| Compound | Symmetry | Case | Theory | Remark | Configurational energy relative to the ordered C2 structure containing 100% unlike pairs [meV per atom] |
|---|---|---|---|---|---|
| monoclinic Hf2 La1 O7 Sc1 | C2/c, No. 15 | ordered, space group C2, 33% unlike pairs | r²SCAN | doubtful: it includes the strain energy of another functional's geometry | 41.13 |